First-principles data

With r²SCAN on HSE06 geometries, we obtain for Ga on In's site next to Ga on In's site in bixbyite In2O3 (space group Ia-3) (charge +1, spin 1/2, on the In site with 6 O at a mean 2.18 Å and the In site with 6 O at a mean 2.19 Å, about C1 symmetry, nucleus: In with 6 O at 2.13 to 2.21 Å, 2.19 Å from the atom with the most spin) an indium-115 quadrupole coupling constant eQV_zz/h of -86.1 MHz and a N↑ − N↓ in the atom's Voronoi cell of -0.009 electrons.

Calculations on P* on Ir(100) (1.7 P/nm², most stable site) with rev-vdW-DF2 (remark: the real surface reconstructs, unlike this one; not fully relaxed) yield a largest atomic displacement in the host lattice of 0.06 angstrom and a host-lattice strain energy of 0.09 eV.

Calculations on a lead atom occupying an indium lattice site in ZnInGaO4 (space group R3m) (modeled as ordered, net charge +1 per defect, ignoring phonon scattering by free carriers, mean over all directions) with r²SCAN + T-matrix and Boltzmann transport (remark: this method missed its lab check on dopants that give free carriers; the defect's scattering is probably a little low; the real, disordered material conducts heat much less well) yield a phonon thermal conductivity at 300 K and a defect density of 1 × 10¹⁷ cm⁻³ of 24.0 W/m-K, a lattice thermal conductivity (LTC) with 1 × 10^18 defects/cm^3 at T = 300 K of 23.9 W/m-K, a phonon contribution to the thermal conductivity at 300 K with 1 × 10¹⁹ defects per cm³ of 23.6 W/m-K, a k_ph (300 K, defect conc. 1e20 cm⁻³) of 21.1 W/m-K and a lattice thermal conductivity at 300 K for a defect concentration of 1 × 10²¹ cm⁻³ of 13.9 W/m-K.

Calculations on a surface Al atom (bonded to 3 O, and to N of the adsorbate; 0.5 Å above the adsorbate-free surface's top heavy atom) beside the adsorbed product of the step SiH3* → SiH2* + H* (earlier: SiH3(NiPr2) dissociates at its bond to NiPr2) on bare α-Al2O3(0001) (coverage 0.73 per nm²) with HSE06 ΔSCF on r²SCAN+rVV10 geometries (remark: its lab check passed, but had no case like this; its calibration, in a metal, may not carry over; the product may have lower forms) yield an Al 2p3/2 core ionization energy (relative to the vacuum level of the surface with no adsorbate, calibrated using one experimental peak) of 78.29 eV.

Calculations on clean amorphous HfO2 with adsorbed CH4 (molecularly adsorbed at 0.84 per nm²) with rev-vdW-DF2//r²SCAN+rVV10 (remark: not checked against measurements; one small patch, and a learned potential made the glass) yield an adsorption energy (negative if bound) of -0.35 eV.

Calculations on an antimony atom occupying an yttrium lattice site in C-type Y2O3 (at the Y site with 6 O neighbors (average distance 2.28 Å), spin moment 0 μB in the 0 charge state and 1 μB in the -1 charge state, with the 0 charge state in a metastable structure) with DD-r²SCAN (remark: one charge is never the lowest (negative U); one vibration describes it poorly; such barriers missed their lab check, and real ones can be far lower) yield a classical activation energy for electron capture at charge 0, from the CC diagram of 0.05 eV and an electron capture barrier from Marcus theory (initial charge state 0) of 0.02 eV.

Calculations on C on Si's site next to C on Si's site in 4H-SiC (space group P63mc) (4H polytype, charge +1, spin 1/2, on the quasi-cubic site of Si and the quasi-cubic site of Si, about C1 symmetry, nucleus: C with 4 Si at 1.87 to 1.90 Å, 2.92 Å from the atom with the most spin) with PBEsol on HSE06 geometries yield an isotropic ¹³C hyperfine coupling constant of 12.1 MHz, an anisotropic ¹³C HFC A_aniso (A∥ = A_iso + 2A_aniso) of 5.13 MHz and a N↑ − N↓ in the atom's Voronoi cell of 0.047 electrons.

Calculations on HF2⁻-mediated In–O bond scission in the In2O3 model cluster In(OH)F(H2O)-OIn(OH)2(H2O) in water (3 additional explicit water molecules, 1 M etchant, pathway in which the metal first binds the incoming group) with ωB97M-V/C-PCM//B3LYP-D4 (remark: this method missed its lab check; includes the metal's uptake of water; the metal may hold too few waters; forms with a further bridge, which can be much lower, were left out) yield a Gibbs free energy of the product complex relative to the separated reactants at 25 °C of -100.8 kJ/mol.

Calculations on a ruthenium atom occupying a zirconium lattice site in baddeleyite (ZrO2) (charge +2, spin 1, about C1 symmetry, nucleus: O with 1 Ru at 1.84 Å and 2 Zr at 2.29 to 2.30 Å, 1.84 Å from the atom with the most spin) with HSE06 (remark: the ground state is unsure) yield a ¹⁷O HFC principal value A_ii (lowest in magnitude) of -3.36 MHz, an intermediate-magnitude principal value of the ¹⁷O hyperfine tensor of 6.82 MHz, a largest-magnitude principal value of the ¹⁷O hyperfine tensor of -35.3 MHz and an A_iso^core(¹⁷O) of 13.1 MHz.

With r2SCAN, we obtain for P-segregated Cu(111)/3C-SiC(-1-1-1) coincidence interface, C-terminated (Γ = 1/0.72 atoms/nm², 13:9 interface supercell, twisted by 13.9°, SiC lattice strained -1.4% and -1.4%) (remark: not checked against measurements; an idealized interface, with no sites tried inside the SiC; includes a transfer of charge that parted faces wouldn't have) a solute segregation energy to the free SiC fracture surface relative to a substitutional site in bulk Cu (negative if bound) of -1.73 eV.

With PBE0-D3(BJ)//ωB97X-D3(BJ), we obtain for the homogeneous gas-phase protolytic reaction between In(NH2)2F and NH3 producing In(NH2)3 and HF a molar reaction enthalpy Δ_rH at T = 298 K of 60.8 kJ/mol.

With LAK on r²SCAN geometries, we obtain for an In atom (with a share of the trapped electrons; neighbours O at 2.11, 2.17 and 2.18 Å; nearest metal In at 2.99 Å; 1.66 Å from the defect) at an O vacancy (charge 0; the missing O was bonded to 4 In; nearest metals In at 1.7 Å, In at 2.4 Å, In at 2.5 Å, In at 2.8 Å and Zn at 3.7 Å) in amorphous In-Zn oxide (In:Zn = 2:1) (remark: such values missed their lab check, which had only other elements; a learned potential made the glass; includes a lasting rearrangement of the glass; the sign means little, as η is near 1) a QCC C_Q for In-115 of -302 MHz and a quadrupolar asymmetry parameter η_Q of 0.85.

With HSE06-D3//r²SCAN+rVV10, we obtain for EtSH adsorbed on AlN(10-10), with one OH on each top Al and one H on each top N (molecularly adsorbed at 1.08 per nm²) (remark: not checked against measurements; the surface is metastable, as it has a lower form) an adsorption energy (negative if bound) of -0.51 eV.

With ωB97X-D3(BJ), we obtain for the transition state for conversion of TaCl5 and CH3SH into Ta(CH3S)Cl4 and HCl by homogeneous vapor-phase protonolysis (on the S = 0 spin surface) a forming H–Cl bond length of 1.42 angstrom and a Mayer bond order of the developing hydrogen–chlorine bond of 0.64.

With rev-vdW-DF2, we obtain for the reaction SiH3Cl* → SiH2Cl* + H* on Si-terminated TaSi2(10-12) precovered with 3.9 N(CH3)2 per nm² (1.53 nm² cell) (remark: this method missed its lab check on clean surfaces' barriers; a pose with a barely broken bond is lower; an adsorbed state may be short-lived; the saddle has no imaginary mode on a rigid slab; the layer rearranges into a higher form than its reference, and a lower one may exist) an activation barrier relative to the adsorbed reactant of 0.13 eV.

Calculations on a Si vacancy with added H (charge -1; 2.6 Å into the Si0.75Ge0.25 from the Si0.75Ge0.25/SiO2 interface at the channel's upper face; nearest its centre are H at 0.6 Å, Si at 2.0 Å and Si at 2.2 Å) in a stack of HfO2 with an interfacial layer of SiO2 on Si0.75Ge0.25(001) strained to match silicon with PBEsol on HSE06 geometries (remark: atoms' shifts narrowly missed their lab check; one small model of the interface; the alloy is an ordered stand-in) yield a defect-induced Si 2p BE shift in the initial-state approximation (one atom, 2.0 Å from the defect center) of -0.45 eV, a defect-induced initial-state Si 2p binding-energy shift for one atom 2.2 Å from the defect center (lower-valued of 2 site types at that distance) of -0.16 eV, a defect-induced initial-state Si 2p binding-energy shift for one atom 2.2 Å from the defect center (higher-valued of 2 site types at that distance) of 0.37 eV, a defect-induced Si 2p BE shift in the initial-state approximation (one atom, 2.6 Å from the defect center) of -0.63 eV, a defect-induced Ge 2p BE shift in the initial-state approximation (one atom, 3.5 Å from the defect center) of -0.20 eV and a defect-induced chemical shift of the silicon 2p binding energy (initial state, one atom, 3rd highest value among 3 environments at 3.6 Å from the defect centre) of -0.28 eV.

With r²SCAN+rVV10, we obtain for the reaction N-SiH2(NHtBu)* + H → N-SiH2* + tBuNH2 (ligand's removal by a hydrogen atom; following N-H* + SiH2(NHtBu)2 → N-SiH2(NHtBu)* + tBuNH2; the grafted Si is bonded to one NH of the surface) on β-Si3N4(0001) slab with 6.0 NH2 and 6.0 NH surface sites per nm² (simulation cell of area 1.50 nm²) a position of the slab's highest filled level on the vacuum scale prior to the reaction step of -4.35 eV and a vacuum-aligned lowest empty level of the slab before the surface reaction of -0.59 eV.

Calculations on the band of the rock of NH2 bonded to Si (mixed with the motion of the slab's own bonds; Si-N stretch of NH2 bonded to Si; 4 modes per cell) at the reacting site after the step N-H* + HfCl4 → N-HfCl3* + HCl on SiO2(101) (α-cristobalite, 4.9 NH2/nm²) (simulation cell of 1.6 nm²) with PBEsol (remark: such values missed their lab check in r2SCAN+rVV10; one of several forms of this termination; the product may have lower forms) yield an intensity-weighted harmonic frequency ΣI_iω_i/ΣI_i of 884 cm^-1.

With harmonic transition-state theory on optB88-vdW//rev-vdW-DF2, we obtain for the CH3NH2* → CH3* + NH2* step on Al-terminated D0₂₃ ZrAl3(110) (remark: the same calculation in rev-vdW-DF2 missed its lab check on barriers) a log10(k_1/s⁻¹), forward step, T = 200 °C of -2.3, a log10(k_1/s⁻¹), forward step, T = 300 °C of 0.6, a log10(k_1/s⁻¹), forward step, T = 400 °C of 2.7, a base-10 logarithm of the per-site reverse rate constant in s⁻¹ at 300 °C and unit coverages of -11.5 and a log10 of the reaction probability per incident gas molecule at 300 °C of -6.5.

Calculations on the reaction Ru(cymene)(tmm)* → Ru(tmm)* + cymene* on Ru(0001) precovered with 10.1 H per nm² (1.59 nm² cell, cymene: p-cymene, tmm: trimethylenemethane) with harmonic transition-state theory on r²SCAN+rVV10//rev-vdW-DF2 (remark: the same calculation in rev-vdW-DF2 missed its lab check on clean surfaces' barriers; the search may have missed a lower arrangement of the layer; any barrier to entering the layer is left out; DFT didn't follow the whole path; may be too fast, as any rise to the separated fragments isn't counted) yield a log10 of the reactive uptake coefficient at 300 °C, excluding site blocking by the layer of 0.0.

Calculations on the surface reaction Ti(CH3)2* → Ti(CH3)* + CH3* on C54 TiSi2(131) (Si/Ti termination, a < b < c setting) with r²SCAN+rVV10//rev-vdW-DF2 (remark: this method puts whole depositions too far uphill) yield a surface reaction energy ΔE, each adsorbate in its own cell of 0.88 eV.

Calculations on an ordered monolayer of the thiol C11H25NS (R-SH → RS* + H*, R = 11-aminoundecyl, H* on a surface anion) on uncovered (10-10) surface of hexagonal wurtzite-type ZnO (packing density 4.47 molecules/nm², 3 per supercell) with BEEF-vdW on rev-vdW-DF2 geometries (remark: this kind of calculation missed its lab check; such changes were mostly too negative) yield a ΔWF upon coating (vacuum-level offset, band bending not included) of -1.56 eV.

Calculations on a near-interface O vacancy with incorporated F in the HfSiO4/Si(001) stack (a-HfSiO4 region, 0.4 Å from interface 1 (top face of Si(001) facing HfSiO4)) with r2SCAN (remark: one site in one model; not checked against measurements) yield a F binding energy with respect to the isolated atom, Fermi energy at the valence-band edge of Si (positive if binding is favourable) of 5.80 eV, an E_bind (isolated F atom reference, E_F = E_V + E_g/2 of Si, > 0 if bound) of 5.42 eV and a fluorine binding energy referenced to the free atom for a Fermi level at the silicon conduction band edge (positive when bound) of 5.04 eV.

Calculations on Os on Ti's site in rutile TiO2 (space group P42/mnm) (charge +3, spin 1/2, about D2h symmetry, nucleus: O with 3 Ti at 1.91 to 1.97 Å, 5.45 Å from the atom with the most spin, mean of 4 alike) with HSE06 yield a ¹⁷O HFC principal value A_ii (lowest in magnitude) of -1.76 MHz, an intermediate-magnitude principal value of the ¹⁷O hyperfine tensor of -1.78 MHz, a largest-magnitude principal value of the ¹⁷O hyperfine tensor of -2.20 MHz and an A_iso^core(¹⁷O) of 0.00 MHz.

Calculations on the recoil ejection of GeH from the surface of Si0.5Ge0.5(100), with OH on each dimer's Si and H on its Ge, on alternate sides of the row (kick along the outward normal to the group GeH as a whole, which has 1 Ge-Ge and 2 Ge-Si bonds to the surface and whose Ge lies 2.12 Å below the highest atom, 1.22 nm² cell at 0 K, one trajectory after a recoil of 8.166 eV, the departing fragment being the kicked atoms with any ligands that hung on them, less any that have broken away) with r²SCAN molecular dynamics yield a normal kinetic energy of the departing fragment at 144.74 fs of 0.77 eV and a normal kinetic energy of the departing fragment at 182.16 fs of 0.62 eV.

With BEEF-vdW + harmonic transition-state theory on rescaled rev-vdW-DF2 geometries and vibrations, we obtain for N penetration into Ti5Si3(0001) (Si/Ti termination) (N overlayer of areal density 4.2 nm⁻² (2 atoms per cell), most weakly held atom penetrating from its optimal site no more than 2.15 Å beneath the surface to its optimal site 2.15 to 4.3 Å beneath it, remainder left adsorbed) (remark: not checked against measurements) a decadic logarithm of the 200 °C rate coefficient in s⁻¹ of -14.8, a decadic logarithm of the 300 °C rate coefficient in s⁻¹ of -10.0 and a decadic logarithm of the 400 °C rate coefficient in s⁻¹ of -6.6.

With r2SCAN, we obtain for an O atom (bonded to 1 In and 2 Ga; 2.62 Å from the defect) at interstitial H (charge +1; as a hydroxyl; nearest metals Ga at 2.3 Å, Ga at 2.5 Å, Ga at 2.7 Å, In at 2.9 Å and In at 3.1 Å) in amorphous In-Ga oxide (In:Ga = 1:5) (remark: such values missed their lab check; a learned potential made the glass) a ¹⁷O quadrupolar coupling constant C_Q of 6.55 MHz and a quadrupolar asymmetry parameter η_Q of 0.16.

Calculations on S-doped AlAs (F-43m, 6.25% of As sites substituted, 1.4×10²¹ cm⁻³) (periodically repeated neutral dopants, lattice constants fixed at the undoped r2SCAN values, no SOC) with r2SCAN (remark: the same calculation in HSE06 missed its lab check) yield a rigid-band electron optical effective mass of the undoped host at equal carrier density of 0.440 m_0 and a bare plasma frequency ω_p of the pristine host under rigid-band n-type doping to the same carrier density of 2.07 eV.

Calculations on a phosphorus atom occupying a germanium lattice site adjacent to an yttrium atom occupying a germanium lattice site in hexagonal GeO2 (charge 0, C1 symmetry, local vibrational mode: the highest of 9, mainly a stretch of O-P) with HSE06 at r²SCAN's lattice (remark: its lab check passed, but had no case like this) yield a harmonic frequency of 1212 cm^-1.

With HSE06, we obtain for Si on N's site with added H near the interface of Si3N4 on the polar faces of GaN (3.9 Å from the Si3N4/Ga-face GaN(0001) interface (interface 1), on the GaN side) (remark: one site in one model; its depth differs with its charge) a net spin magnetic moment in charge state 0 of 0.00 μ_B.

With B3LYP-D4/C-PCM with no outer waters, we obtain for the [Cd(HSO4)(H2O)5]⁺ cation in water (octahedral, singlet, ligand bound by 1 sulfuryl O, protonated at sulfuryl O; ligand, in any protonation state: sulfate) a r(Cd–O_sulfuryl) of 2.343 angstrom, a shortest Cd–O(aqua) bond length of 2.316 angstrom and a max. cadmium–water bond length r(Cd–O_w) of 2.414 angstrom.

With PBEsol, we obtain for a single Cl adatom on Al(100) (remark: the same calculation in r2SCAN+rVV10 missed its lab check on barriers) a lowest-barrier direction's hop activation energy of 0.092 eV.